Relaxed structures from a DFT study of Rh(CH2CHCH2)(CO)2 adsorbed on Rh(211) precovered with 1.9 CH2CHCH2 per nm²

They can include metastable forms and reference structures, such as a clean host or a free molecule. Learned potentials proposed many of the starting structures, and made any amorphous part.

A slab (C6H10Rh72), relaxed in rev-vdW-DF2 with the first 36 atoms held:
88
Lattice="10.4379 0 0 -2.0876 10.227 0 0 0 27.5" pbc="T T F"
Rh 9.394 0.852 6
Rh 7.307 2.557 6
Rh 5.219 4.261 6
Rh 3.131 5.966 6
Rh 1.044 7.67 6
Rh -1.044 9.375 6
Rh 3.479 0 6.778
Rh 1.392 1.704 6.778
Rh -0.696 3.409 6.778
Rh 7.654 5.114 6.778
Rh 5.567 6.818 6.778
Rh 3.479 8.523 6.778
Rh 5.915 0.852 7.556
Rh 3.827 2.557 7.556
Rh 1.74 4.261 7.556
Rh -0.348 5.966 7.556
Rh 8.002 7.67 7.556
Rh 5.915 9.375 7.556
Rh 0 0 8.334
Rh 8.35 1.704 8.334
Rh 6.263 3.409 8.334
Rh 4.175 5.114 8.334
Rh 2.088 6.818 8.334
Rh 0 8.523 8.334
Rh 2.436 0.852 9.112
Rh 0.348 2.557 9.112
Rh 8.698 4.261 9.112
Rh 6.611 5.966 9.112
Rh 4.523 7.67 9.112
Rh 2.436 9.375 9.112
Rh 6.959 0 9.89
Rh 4.871 1.704 9.89
Rh 2.783 3.409 9.89
Rh 0.696 5.114 9.89
Rh -1.392 6.818 9.89
Rh 6.959 8.523 9.89
Rh 9.379 0.838 10.652
Rh 7.296 2.538 10.652
Rh 5.207 4.246 10.658
Rh 3.116 5.952 10.652
Rh 1.033 7.652 10.652
Rh -1.056 9.36 10.658
Rh 1.374 1.683 11.401
Rh 9.728 3.392 11.399
Rh 7.637 5.093 11.401
Rh 5.55 6.797 11.401
Rh 3.465 8.505 11.399
Rh 1.375 10.206 11.401
Rh 5.905 0.863 12.203
Rh 3.833 2.562 12.19
Rh 1.752 4.256 12.202
Rh -0.358 5.977 12.203
Rh 8.008 7.676 12.19
Rh 5.927 9.37 12.202
Rh 10.433 0.001 13.03
Rh 8.355 1.71 13.034
Rh 6.266 3.406 13.029
Rh 4.17 5.114 13.03
Rh 2.092 6.824 13.033
Rh 0.003 8.519 13.029
Rh 2.42 0.833 13.689
Rh 0.333 2.546 13.699
Rh 8.69 4.246 13.698
Rh 6.595 5.947 13.689
Rh 4.508 7.66 13.699
Rh 2.428 9.359 13.699
Rh 0.663 5.074 14.41
Rh 4.838 10.187 14.411
Rh 4.854 1.659 14.467
Rh 2.738 3.373 14.463
Rh 9.03 6.772 14.468
Rh 6.913 8.486 14.462
H 6.033 3.226 16.27
H 4.013 4.808 16.301
H -0.223 8.333 16.273
H 8.191 9.912 16.304
C 5.353 2.373 16.376
C 3.346 3.941 16.384
C -0.903 7.479 16.379
C 7.525 9.044 16.385
C 3.952 2.644 16.52
C 8.134 7.748 16.521
H 5.762 1.531 16.945
H 3.331 1.848 16.942
H -0.494 6.636 16.945
H 7.513 6.95 16.94
H 2.434 4.123 16.964
H 6.613 9.224 16.965

A slab (C6H10Rh72), relaxed in rev-vdW-DF2 with the first 36 atoms held:
88
Lattice="10.4379 0 0 -2.0876 10.227 0 0 0 27.5" pbc="T T F"
Rh 9.394 0.852 6
Rh 7.307 2.557 6
Rh 5.219 4.261 6
Rh 3.131 5.966 6
Rh 1.044 7.67 6
Rh -1.044 9.375 6
Rh 3.479 0 6.778
Rh 1.392 1.704 6.778
Rh -0.696 3.409 6.778
Rh 7.654 5.114 6.778
Rh 5.567 6.818 6.778
Rh 3.479 8.523 6.778
Rh 5.915 0.852 7.556
Rh 3.827 2.557 7.556
Rh 1.74 4.261 7.556
Rh -0.348 5.966 7.556
Rh 8.002 7.67 7.556
Rh 5.915 9.375 7.556
Rh 0 0 8.334
Rh 8.35 1.704 8.334
Rh 6.263 3.409 8.334
Rh 4.175 5.114 8.334
Rh 2.088 6.818 8.334
Rh 0 8.523 8.334
Rh 2.436 0.852 9.112
Rh 0.348 2.557 9.112
Rh 8.698 4.261 9.112
Rh 6.611 5.966 9.112
Rh 4.523 7.67 9.112
Rh 2.436 9.375 9.112
Rh 6.959 0 9.89
Rh 4.871 1.704 9.89
Rh 2.783 3.409 9.89
Rh 0.696 5.114 9.89
Rh -1.392 6.818 9.89
Rh 6.959 8.523 9.89
Rh 9.387 0.834 10.658
Rh 7.295 2.54 10.653
Rh 5.206 4.243 10.654
Rh 3.119 5.95 10.656
Rh 1.029 7.657 10.655
Rh -1.054 9.36 10.654
Rh 1.38 1.683 11.406
Rh 9.731 3.386 11.398
Rh 7.64 5.09 11.4
Rh 5.549 6.796 11.402
Rh 3.464 8.501 11.4
Rh 1.379 10.21 11.404
Rh 5.925 0.852 12.186
Rh 3.832 2.571 12.216
Rh 1.742 4.267 12.192
Rh -0.332 5.954 12.197
Rh 8.002 7.673 12.188
Rh 5.9 9.382 12.199
Rh 8.357 1.711 13.024
Rh 6.263 3.405 13.032
Rh 4.175 5.104 13.029
Rh 2.089 6.823 13.03
Rh 0.006 8.526 13.038
Rh -2.085 10.223 13.042
Rh 2.438 0.838 13.71
Rh 0.331 2.536 13.692
Rh 8.689 4.251 13.697
Rh 6.604 5.948 13.694
Rh 4.516 7.641 13.694
Rh 2.437 9.357 13.696
Rh 9.001 6.783 14.409
Rh 6.932 8.454 14.412
Rh 4.864 1.631 14.461
Rh 2.731 3.359 14.461
Rh 0.653 5.105 14.476
Rh 4.881 10.197 14.479
H 7.795 1.868 16.205
C 6.934 1.201 16.333
H 1.872 6.652 16.281
C 5.63 1.835 16.402
C 2.966 4.085 16.409
H 3.728 4.876 16.38
C 1.133 5.85 16.393
C 1.592 4.508 16.538
H 5.652 2.918 16.577
C 5.104 10.057 16.602
H 0.889 3.773 16.943
H 0.214 6.139 16.912
H 6.118 9.761 16.885
H 4.875 1.305 17.003
H 3.252 3.206 16.997
H 4.307 9.424 17.004

A slab (C6H10Rh72), relaxed in rev-vdW-DF2 with the first 36 atoms held:
88
Lattice="10.4379 0 0 -2.0876 10.227 0 0 0 27.5" pbc="T T F"
Rh 9.394 0.852 6
Rh 7.307 2.557 6
Rh 5.219 4.261 6
Rh 3.131 5.966 6
Rh 1.044 7.67 6
Rh -1.044 9.375 6
Rh 3.479 0 6.778
Rh 1.392 1.704 6.778
Rh -0.696 3.409 6.778
Rh 7.654 5.114 6.778
Rh 5.567 6.818 6.778
Rh 3.479 8.523 6.778
Rh 5.915 0.852 7.556
Rh 3.827 2.557 7.556
Rh 1.74 4.261 7.556
Rh -0.348 5.966 7.556
Rh 8.002 7.67 7.556
Rh 5.915 9.375 7.556
Rh 0 0 8.334
Rh 8.35 1.704 8.334
Rh 6.263 3.409 8.334
Rh 4.175 5.114 8.334
Rh 2.088 6.818 8.334
Rh 0 8.523 8.334
Rh 2.436 0.852 9.112
Rh 0.348 2.557 9.112
Rh 8.698 4.261 9.112
Rh 6.611 5.966 9.112
Rh 4.523 7.67 9.112
Rh 2.436 9.375 9.112
Rh 6.959 0 9.89
Rh 4.871 1.704 9.89
Rh 2.783 3.409 9.89
Rh 0.696 5.114 9.89
Rh -1.392 6.818 9.89
Rh 6.959 8.523 9.89
Rh 7.295 2.543 10.65
Rh 9.379 0.84 10.654
Rh 5.21 4.244 10.655
Rh 3.119 5.949 10.656
Rh 1.029 7.652 10.657
Rh -1.057 9.36 10.655
Rh 1.373 1.685 11.399
Rh 9.727 3.392 11.404
Rh 7.641 5.095 11.405
Rh 5.552 6.796 11.399
Rh 3.462 8.5 11.401
Rh 1.373 10.206 11.4
Rh 5.915 0.853 12.182
Rh 3.812 2.566 12.191
Rh 1.75 4.263 12.193
Rh -0.339 5.979 12.227
Rh 8.003 7.68 12.192
Rh 5.927 9.362 12.192
Rh 0 0.006 13.027
Rh 8.346 1.706 13.033
Rh 6.265 3.406 13.034
Rh 4.181 5.115 13.027
Rh 2.089 6.815 13.036
Rh -0.001 8.524 13.033
Rh 2.429 0.84 13.696
Rh 0.33 2.534 13.689
Rh 8.689 4.249 13.711
Rh 6.593 5.946 13.691
Rh 4.514 7.661 13.698
Rh 2.427 9.364 13.694
Rh 4.848 1.651 14.407
Rh 4.822 10.194 14.407
Rh 2.795 3.365 14.48
Rh 0.668 5.035 14.465
Rh 8.985 6.781 14.462
Rh 6.912 8.524 14.478
H 4.116 4.834 16.284
H 8.083 10.145 16.251
C 3.525 3.918 16.396
C 1.352 5.242 16.436
C -1.286 7.567 16.398
H -0.517 8.351 16.364
C 7.339 9.351 16.38
H 1.923 6.181 16.469
C 7.783 8.008 16.541
C 2.115 4.017 16.552
H 1.582 3.144 16.945
H 4.048 3.084 16.872
H 6.417 9.659 16.883
H 0.428 5.264 17.024
H -1.009 6.701 17.008
H 7.076 7.286 16.962

A slab (C11H15O2Rh73), relaxed in rev-vdW-DF2 with the first 36 atoms held:
101
Lattice="10.4379 0 0 -2.0876 10.227 0 0 0 25" pbc="T T F"
Rh 9.394 0.852 6
Rh 7.307 2.557 6
Rh 5.219 4.261 6
Rh 3.131 5.966 6
Rh 1.044 7.67 6
Rh -1.044 9.375 6
Rh 3.479 0 6.778
Rh 1.392 1.704 6.778
Rh -0.696 3.409 6.778
Rh 7.654 5.114 6.778
Rh 5.567 6.818 6.778
Rh 3.479 8.523 6.778
Rh 5.915 0.852 7.556
Rh 3.827 2.557 7.556
Rh 1.74 4.261 7.556
Rh -0.348 5.966 7.556
Rh 8.002 7.67 7.556
Rh 5.915 9.375 7.556
Rh 0 0 8.334
Rh 8.35 1.704 8.334
Rh 6.263 3.409 8.334
Rh 4.175 5.114 8.334
Rh 2.088 6.818 8.334
Rh 0 8.523 8.334
Rh 2.436 0.852 9.112
Rh 0.348 2.557 9.112
Rh 8.698 4.261 9.112
Rh 6.611 5.966 9.112
Rh 4.523 7.67 9.112
Rh 2.436 9.375 9.112
Rh 6.959 0 9.89
Rh 4.871 1.704 9.89
Rh 2.783 3.409 9.89
Rh 0.696 5.114 9.89
Rh -1.392 6.818 9.89
Rh 6.959 8.523 9.89
Rh 9.391 0.843 10.65
Rh 7.31 2.542 10.634
Rh 5.212 4.255 10.645
Rh 3.118 5.969 10.622
Rh 1.027 7.663 10.645
Rh -1.054 9.373 10.648
Rh 1.379 1.69 11.447
Rh 9.742 3.382 11.449
Rh 7.634 5.095 11.427
Rh 5.558 6.789 11.421
Rh 3.46 8.509 11.399
Rh 1.362 10.224 11.423
Rh 5.903 0.873 12.184
Rh 3.826 2.548 12.198
Rh 1.736 4.264 12.197
Rh -0.351 5.975 12.176
Rh 7.995 7.641 12.219
Rh 5.928 9.377 12.179
Rh 8.324 1.703 13.008
Rh 6.279 3.396 12.979
Rh 4.149 5.123 12.97
Rh 2.081 6.815 13.006
Rh 0.005 8.53 13.007
Rh 8.344 10.21 12.986
Rh 8.695 4.281 13.709
Rh 4.494 7.678 13.689
Rh 2.414 9.353 13.685
Rh 2.421 0.843 13.824
Rh 0.308 2.544 13.9
Rh 6.567 5.97 13.918
Rh 6.918 8.533 14.415
Rh 4.806 10.159 14.442
Rh 4.905 1.625 14.529
Rh 2.769 3.432 14.493
Rh 0.668 5.143 14.456
Rh -1.379 6.862 14.487
Rh 5.205 4.169 15.277
H 9.997 0.451 15.563
C 0.355 1.198 15.717
C 1.711 0.678 15.82
C 5.951 5.911 15.874
C -0.032 2.519 16.041
H 0.491 8.119 15.999
H -0.331 9.832 16.026
H 9.351 2.732 16.232
C 0.026 7.157 16.237
C 3.514 3.959 16.287
C 0.934 6.036 16.331
C 6.891 0.647 16.401
H 1.996 6.301 16.394
H 2.376 1.264 16.468
H 7.911 1.008 16.589
C 5.845 1.653 16.55
H 0.677 3.149 16.584
C -1.343 7.133 16.606
H 7.237 3.29 16.743
C 6.167 3.053 16.82
O 6.007 6.619 16.819
H 8.596 8.071 16.872
H 4.59 9.915 16.901
H 4.901 1.293 16.994
H 0.644 5.242 17.034
H 8.685 6.246 17.099
O 3.058 3.963 17.38
H 5.722 3.451 17.74

A slab (C11H15O2Rh73), relaxed in rev-vdW-DF2 with the first 36 atoms held:
101
Lattice="10.4379 0 0 -2.0876 10.227 0 0 0 25" pbc="T T F"
Rh 9.394 0.852 6
Rh 7.307 2.557 6
Rh 5.219 4.261 6
Rh 3.131 5.966 6
Rh 1.044 7.67 6
Rh -1.044 9.375 6
Rh 3.479 0 6.778
Rh 1.392 1.704 6.778
Rh -0.696 3.409 6.778
Rh 7.654 5.114 6.778
Rh 5.567 6.818 6.778
Rh 3.479 8.523 6.778
Rh 5.915 0.852 7.556
Rh 3.827 2.557 7.556
Rh 1.74 4.261 7.556
Rh -0.348 5.966 7.556
Rh 8.002 7.67 7.556
Rh 5.915 9.375 7.556
Rh 0 0 8.334
Rh 8.35 1.704 8.334
Rh 6.263 3.409 8.334
Rh 4.175 5.114 8.334
Rh 2.088 6.818 8.334
Rh 0 8.523 8.334
Rh 2.436 0.852 9.112
Rh 0.348 2.557 9.112
Rh 8.698 4.261 9.112
Rh 6.611 5.966 9.112
Rh 4.523 7.67 9.112
Rh 2.436 9.375 9.112
Rh 6.959 0 9.89
Rh 4.871 1.704 9.89
Rh 2.783 3.409 9.89
Rh 0.696 5.114 9.89
Rh -1.392 6.818 9.89
Rh 6.959 8.523 9.89
Rh 9.401 0.838 10.631
Rh 5.213 4.254 10.638
Rh 3.116 5.952 10.637
Rh 7.294 2.547 10.657
Rh 1.021 7.661 10.676
Rh -1.044 9.355 10.661
Rh 1.386 1.687 11.411
Rh 9.722 3.394 11.421
Rh 7.652 5.085 11.426
Rh 5.559 6.797 11.393
Rh 3.458 8.508 11.391
Rh 1.366 10.198 11.419
Rh 5.914 0.853 12.178
Rh 3.836 2.559 12.184
Rh 1.736 4.272 12.176
Rh -0.343 5.952 12.244
Rh 8.009 7.682 12.206
Rh 5.91 9.384 12.178
Rh 0.001 0.019 12.99
Rh 8.364 1.69 12.981
Rh 6.248 3.402 13.028
Rh 4.163 5.105 13
Rh 2.102 6.817 13.011
Rh 0.004 8.529 13.259
Rh 0.349 2.551 13.695
Rh 6.559 5.964 13.686
Rh 4.507 7.616 13.677
Rh 2.48 9.356 13.697
Rh 2.432 0.863 13.772
Rh 8.642 4.254 13.905
Rh 2.768 3.404 14.433
Rh 6.926 8.5 14.419
Rh 4.846 1.668 14.488
Rh 0.695 5.064 14.505
Rh 8.966 6.81 14.471
Rh 4.876 10.133 14.465
Rh 7.319 2.425 15.395
C 0.262 8.869 15.495
H 1.308 8.526 15.615
C 2.167 0.087 15.694
C 7.844 4.312 15.761
H 1.16 0.362 16.036
H 9.655 1.16 16.017
C -0.723 7.929 16.041
C 6.011 9.868 16.228
H 2.948 0.553 16.314
C 5.547 2.116 16.288
C 3.028 4.266 16.312
H 4.012 4.751 16.349
H 6.803 9.052 16.31
C 1.879 5.152 16.391
C 8.67 0.976 16.462
H 2.072 6.23 16.459
H -1.572 8.42 16.539
C 0.566 4.665 16.611
O 7.78 5.104 16.644
H -0.294 7.141 16.673
H 0.444 3.591 16.794
H 2.973 3.364 16.94
H 5.211 9.577 16.929
H -0.2 5.291 17.067
C 8.156 1.924 17.365
O 5.065 2.097 17.37
H 8.794 2.744 17.698
H 7.353 1.651 18.05

A slab (C11H15O2Rh73), relaxed in rev-vdW-DF2 with the first 36 atoms held:
101
Lattice="10.4379 0 0 -2.0876 10.227 0 0 0 25" pbc="T T F"
Rh 9.394 0.852 6
Rh 7.307 2.557 6
Rh 5.219 4.261 6
Rh 3.131 5.966 6
Rh 1.044 7.67 6
Rh -1.044 9.375 6
Rh 3.479 0 6.778
Rh 1.392 1.704 6.778
Rh -0.696 3.409 6.778
Rh 7.654 5.114 6.778
Rh 5.567 6.818 6.778
Rh 3.479 8.523 6.778
Rh 5.915 0.852 7.556
Rh 3.827 2.557 7.556
Rh 1.74 4.261 7.556
Rh -0.348 5.966 7.556
Rh 8.002 7.67 7.556
Rh 5.915 9.375 7.556
Rh 0 0 8.334
Rh 8.35 1.704 8.334
Rh 6.263 3.409 8.334
Rh 4.175 5.114 8.334
Rh 2.088 6.818 8.334
Rh 0 8.523 8.334
Rh 2.436 0.852 9.112
Rh 0.348 2.557 9.112
Rh 8.698 4.261 9.112
Rh 6.611 5.966 9.112
Rh 4.523 7.67 9.112
Rh 2.436 9.375 9.112
Rh 6.959 0 9.89
Rh 4.871 1.704 9.89
Rh 2.783 3.409 9.89
Rh 0.696 5.114 9.89
Rh -1.392 6.818 9.89
Rh 6.959 8.523 9.89
Rh 7.312 2.541 10.635
Rh 5.214 4.253 10.645
Rh 3.118 5.969 10.623
Rh 1.026 7.663 10.646
Rh 9.395 0.841 10.651
Rh -1.051 9.37 10.65
Rh 3.441 0.003 11.442
Rh 1.382 1.687 11.445
Rh 9.737 3.389 11.43
Rh 7.633 5.093 11.425
Rh 5.56 6.789 11.419
Rh 3.461 8.511 11.398
Rh 5.905 0.871 12.182
Rh 3.825 2.547 12.206
Rh 1.743 4.268 12.187
Rh -0.352 5.975 12.18
Rh 8 7.637 12.22
Rh 5.936 9.377 12.178
Rh 8.339 1.701 13.015
Rh 6.285 3.39 12.981
Rh 4.151 5.122 12.968
Rh 2.083 6.813 13.008
Rh 0.01 8.517 13.015
Rh 8.344 10.211 12.989
Rh 8.703 4.261 13.707
Rh 4.496 7.678 13.684
Rh 2.427 9.346 13.684
Rh 0.35 2.558 13.8
Rh 2.418 0.812 13.926
Rh 6.563 5.973 13.907
Rh 6.923 8.532 14.414
Rh 4.817 10.156 14.441
Rh 4.93 1.634 14.522
Rh 2.766 3.442 14.501
Rh 0.654 5.113 14.454
Rh -1.395 6.828 14.49
Rh 5.215 4.175 15.27
H -1.629 9.95 15.594
C 1.033 0.652 15.736
C 0.27 1.888 15.81
C 5.864 5.955 15.843
H 9.632 1.756 15.971
C 2.404 0.55 16.072
H 0.324 7.984 16.202
C 3.533 3.953 16.294
C -0.109 6.989 16.33
H 0.745 9.804 16.318
C 6.919 0.62 16.406
C 0.832 5.89 16.381
C 5.91 1.662 16.543
H 0.709 2.659 16.457
H 1.881 6.181 16.507
H 7.953 0.94 16.6
H 2.861 1.392 16.597
H 7.341 3.275 16.602
C 8.947 6.895 16.625
C 6.272 3.061 16.753
O 5.857 6.701 16.762
H 4.581 9.899 16.91
H 4.974 1.343 17.027
H 0.543 5.034 17.009
H 8.543 5.952 17.009
H 8.404 7.786 16.952
O 3.092 3.953 17.392
H 5.885 3.492 17.686

A slab (C11H15O2Rh73), relaxed in rev-vdW-DF2 with the first 36 atoms held:
101
Lattice="10.4379 0 0 -2.0876 10.227 0 0 0 25" pbc="T T F"
Rh 9.394 0.852 6
Rh 7.307 2.557 6
Rh 5.219 4.261 6
Rh 3.131 5.966 6
Rh 1.044 7.67 6
Rh -1.044 9.375 6
Rh 3.479 0 6.778
Rh 1.392 1.704 6.778
Rh -0.696 3.409 6.778
Rh 7.654 5.114 6.778
Rh 5.567 6.818 6.778
Rh 3.479 8.523 6.778
Rh 5.915 0.852 7.556
Rh 3.827 2.557 7.556
Rh 1.74 4.261 7.556
Rh -0.348 5.966 7.556
Rh 8.002 7.67 7.556
Rh 5.915 9.375 7.556
Rh 0 0 8.334
Rh 8.35 1.704 8.334
Rh 6.263 3.409 8.334
Rh 4.175 5.114 8.334
Rh 2.088 6.818 8.334
Rh 0 8.523 8.334
Rh 2.436 0.852 9.112
Rh 0.348 2.557 9.112
Rh 8.698 4.261 9.112
Rh 6.611 5.966 9.112
Rh 4.523 7.67 9.112
Rh 2.436 9.375 9.112
Rh 6.959 0 9.89
Rh 4.871 1.704 9.89
Rh 2.783 3.409 9.89
Rh 0.696 5.114 9.89
Rh -1.392 6.818 9.89
Rh 6.959 8.523 9.89
Rh 9.394 0.838 10.636
Rh 5.206 4.244 10.648
Rh 3.117 5.957 10.639
Rh 7.292 2.54 10.657
Rh 1.026 7.661 10.66
Rh -1.043 9.352 10.652
Rh 1.383 1.69 11.401
Rh 9.723 3.395 11.418
Rh 7.651 5.084 11.423
Rh 5.554 6.801 11.398
Rh 3.468 8.511 11.392
Rh 1.375 10.197 11.418
Rh 5.909 0.85 12.199
Rh 3.819 2.567 12.204
Rh 1.727 4.275 12.185
Rh -0.335 5.941 12.237
Rh 8.019 7.677 12.172
Rh 5.91 9.389 12.194
Rh 10.421 0.006 12.978
Rh 8.359 1.68 13
Rh 6.253 3.43 13.001
Rh 4.152 5.121 12.999
Rh 2.096 6.818 13
Rh 0.02 8.54 13.223
Rh 2.439 0.868 13.708
Rh 0.336 2.535 13.694
Rh 6.574 5.979 13.689
Rh 4.509 7.652 13.695
Rh 2.487 9.36 13.695
Rh 8.675 4.258 13.895
Rh 8.968 6.812 14.438
Rh 6.93 8.472 14.424
Rh 4.832 1.748 14.49
Rh 2.693 3.349 14.482
Rh 0.727 5.129 14.502
Rh 4.853 10.169 14.534
Rh 7.359 2.479 15.37
C 0.094 8.905 15.35
H 0.073 10.018 15.527
C 5.528 3.223 15.629
H 1.054 8.502 15.709
C 8.25 4.208 15.851
C -1.084 8.251 15.945
H 8.211 10.085 15.971
C 8.108 8.993 16.081
O 5.155 4.144 16.283
H 2.407 6.03 16.432
C 2.204 3.267 16.519
C 1.377 5.659 16.473
C 1.151 4.265 16.565
C 4.703 9.929 16.629
H -0.898 7.485 16.716
H 1.888 2.252 16.793
H 0.151 3.926 16.844
O 8.399 4.907 16.799
H 5.101 8.927 16.829
H 0.646 6.337 16.916
H 7.482 8.689 16.933
H 3.652 10.037 16.93
H 8.73 0.624 16.976
C 7.655 0.812 16.984
H 3.156 3.565 16.972
C 7.229 2.045 17.516
H 6.194 2.157 17.847
H 7.95 2.678 18.035

A slab (C11H15O2Rh73), relaxed in rev-vdW-DF2 with the first 36 atoms held:
101
Lattice="10.4379 0 0 -2.0876 10.227 0 0 0 25" pbc="T T F"
Rh 9.394 0.852 6
Rh 7.307 2.557 6
Rh 5.219 4.261 6
Rh 3.131 5.966 6
Rh 1.044 7.67 6
Rh -1.044 9.375 6
Rh 3.479 0 6.778
Rh 1.392 1.704 6.778
Rh -0.696 3.409 6.778
Rh 7.654 5.114 6.778
Rh 5.567 6.818 6.778
Rh 3.479 8.523 6.778
Rh 5.915 0.852 7.556
Rh 3.827 2.557 7.556
Rh 1.74 4.261 7.556
Rh -0.348 5.966 7.556
Rh 8.002 7.67 7.556
Rh 5.915 9.375 7.556
Rh 0 0 8.334
Rh 8.35 1.704 8.334
Rh 6.263 3.409 8.334
Rh 4.175 5.114 8.334
Rh 2.088 6.818 8.334
Rh 0 8.523 8.334
Rh 2.436 0.852 9.112
Rh 0.348 2.557 9.112
Rh 8.698 4.261 9.112
Rh 6.611 5.966 9.112
Rh 4.523 7.67 9.112
Rh 2.436 9.375 9.112
Rh 6.959 0 9.89
Rh 4.871 1.704 9.89
Rh 2.783 3.409 9.89
Rh 0.696 5.114 9.89
Rh -1.392 6.818 9.89
Rh 6.959 8.523 9.89
Rh 9.387 0.836 10.648
Rh 5.204 4.252 10.63
Rh 3.123 5.953 10.639
Rh 7.294 2.538 10.668
Rh 1.03 7.664 10.654
Rh -1.048 9.352 10.655
Rh 1.383 1.683 11.398
Rh 9.724 3.394 11.421
Rh 7.651 5.08 11.424
Rh 5.56 6.803 11.401
Rh 3.469 8.499 11.387
Rh 1.373 10.198 11.406
Rh 5.923 0.838 12.195
Rh 3.813 2.556 12.214
Rh 1.75 4.262 12.17
Rh -0.345 5.957 12.207
Rh 8.008 7.675 12.181
Rh 5.912 9.397 12.217
Rh 10.418 0.005 12.988
Rh 6.244 3.42 12.984
Rh 4.182 5.119 13.004
Rh 2.093 6.819 12.999
Rh 8.351 1.683 13.059
Rh 0.006 8.529 13.204
Rh 2.411 0.86 13.71
Rh 0.38 2.538 13.698
Rh 6.59 5.947 13.709
Rh 4.52 7.637 13.688
Rh 2.468 9.36 13.671
Rh 8.751 4.21 13.919
Rh 4.837 1.664 14.408
Rh 0.766 5.129 14.443
Rh 8.975 6.774 14.439
Rh 6.947 8.445 14.446
Rh 2.793 3.406 14.49
Rh 4.792 10.156 14.58
C 0.1 8.931 15.318
Rh 7.144 2.633 15.371
H -0.001 10.037 15.513
C 8.974 3.423 15.749
H 1.093 8.601 15.666
C -1.015 8.189 15.938
C 8.141 8.858 16.14
H 8.173 9.961 16.111
H 3.704 5.209 16.234
C 2.735 4.709 16.328
C 1.568 5.57 16.324
H 1.796 6.643 16.362
C 6.272 3.846 16.453
H 3.81 8.46 16.508
C 4.633 9.182 16.491
C 2.726 3.321 16.63
O 9.698 3.433 16.688
H -0.731 7.426 16.686
C 6.422 0.319 16.754
H 5.59 8.776 16.819
H 5.365 0.581 16.899
H 1.793 2.852 16.955
H 3.642 2.86 17.008
H 0.74 5.264 16.977
H 7.565 8.467 16.99
C 7.39 1.338 17.113
H 8.432 1.001 17.153
O 5.829 4.617 17.198
H 7.125 1.958 17.975

A slab (C11H15O2Rh73), relaxed in rev-vdW-DF2 with the first 36 atoms held:
101
Lattice="10.4379 0 0 -2.0876 10.227 0 0 0 30" pbc="T T F"
Rh 9.394 0.852 6
Rh 7.307 2.557 6
Rh 5.219 4.261 6
Rh 3.131 5.966 6
Rh 1.044 7.67 6
Rh -1.044 9.375 6
Rh 3.479 0 6.778
Rh 1.392 1.704 6.778
Rh -0.696 3.409 6.778
Rh 7.654 5.114 6.778
Rh 5.567 6.818 6.778
Rh 3.479 8.523 6.778
Rh 5.915 0.852 7.556
Rh 3.827 2.557 7.556
Rh 1.74 4.261 7.556
Rh -0.348 5.966 7.556
Rh 8.002 7.67 7.556
Rh 5.915 9.375 7.556
Rh 0 0 8.334
Rh 8.35 1.704 8.334
Rh 6.263 3.409 8.334
Rh 4.175 5.114 8.334
Rh 2.088 6.818 8.334
Rh 0 8.523 8.334
Rh 2.436 0.852 9.112
Rh 0.348 2.557 9.112
Rh 8.698 4.261 9.112
Rh 6.611 5.966 9.112
Rh 4.523 7.67 9.112
Rh 2.436 9.375 9.112
Rh 6.959 0 9.89
Rh 4.871 1.704 9.89
Rh 2.783 3.409 9.89
Rh 0.696 5.114 9.89
Rh -1.392 6.818 9.89
Rh 6.959 8.523 9.89
Rh 9.379 0.838 10.653
Rh 7.296 2.539 10.653
Rh 5.207 4.246 10.658
Rh 3.116 5.952 10.653
Rh 1.033 7.652 10.653
Rh -1.056 9.36 10.659
Rh 1.375 1.684 11.401
Rh 9.727 3.391 11.399
Rh 7.637 5.093 11.401
Rh 5.549 6.797 11.401
Rh 3.465 8.505 11.4
Rh 1.375 10.206 11.401
Rh 5.905 0.863 12.203
Rh 3.834 2.561 12.191
Rh 1.751 4.257 12.202
Rh -0.355 5.977 12.203
Rh 8.006 7.677 12.191
Rh 5.927 9.368 12.203
Rh 10.434 0.003 13.029
Rh 8.355 1.71 13.033
Rh 6.266 3.405 13.03
Rh 4.172 5.115 13.031
Rh 2.092 6.824 13.035
Rh 0.002 8.52 13.032
Rh 2.42 0.834 13.69
Rh 0.333 2.547 13.699
Rh 8.691 4.244 13.7
Rh 6.595 5.946 13.69
Rh 4.509 7.66 13.7
Rh 2.428 9.359 13.7
Rh 0.663 5.074 14.413
Rh 4.839 10.188 14.411
Rh 4.856 1.658 14.472
Rh 2.739 3.373 14.462
Rh 9.018 6.765 14.463
Rh 6.916 8.495 14.469
H 6.063 3.214 16.262
H 4.035 4.8 16.293
H -0.287 8.289 16.325
H 8.195 9.961 16.295
C 5.379 2.363 16.379
C 3.368 3.932 16.378
C -1.006 7.463 16.393
C 7.496 9.122 16.386
C 3.977 2.634 16.516
C 8.04 7.801 16.518
H 3.356 1.84 16.94
H 7.377 7.03 16.921
H 6.584 9.347 16.95
H 5.79 1.525 16.953
H 2.46 4.116 16.963
H -0.653 6.601 16.971
H 6.223 4.874 18.158
C 6.276 5.344 19.147
H 4.329 3.398 19.195
H 6.919 6.221 19.224
O 9.668 3.54 20.102
C 4.498 3.968 20.114
C 5.219 5.179 20.068
C 8.519 3.536 20.201
Rh 6.647 3.535 20.341
H 3.784 3.797 20.919
H 5.138 5.875 20.908
C 6.479 1.947 21.329
O 6.374 0.966 21.926
